Q: What does r²SCAN give for α-KHF2 (I4/mcm)?
A: The K-projected mean phonon frequency is 130 cm-1, the H-projected mean phonon frequency is 1288 cm-1 and the F-projected mean phonon frequency is 243 cm-1.